{"compound": "La2PdAs2", "space_group": "P63/mmc", "method": "r2SCAN meta-GGA", "bulk modulus B_0 [GPa]": 86}
{"compound": "titanium dioxide", "space_group": "P-31m", "system": "spin polarisation off", "method": "r2SCAN+U", "bulk modulus B_0 [GPa]": 236, "measured": "TiO2 (phase not stated): bulk modulus = 214 GPa"}
{"compound": "beta-cadmium uranate", "method": "r2SCAN meta-GGA", "bulk modulus B_0 [GPa]": 133}
{"compound": "Ru3Ga2Al", "space_group": "P4/mmm", "method": "r2SCAN meta-GGA", "bulk modulus B_0 [GPa]": 227}
{"compound": "MgAu2Ga", "space_group": "P6_3/mmc", "method": "r2SCAN meta-GGA", "bulk modulus B_0 [GPa]": 107}
{"compound": "MgPdPtCu", "space_group": "P4/nmm", "method": "r2SCAN meta-GGA", "bulk modulus B_0 [GPa]": 152}
{"compound": "NaYPt2As2", "space_group": "P6_3/mmc", "system": "spin polarisation off", "method": "r2SCAN meta-GGA", "bulk modulus B_0 [GPa]": 66}
{"compound": "MoCrP", "space_group": "Pnma", "method": "r2SCAN meta-GGA", "bulk modulus B_0 [GPa]": 202}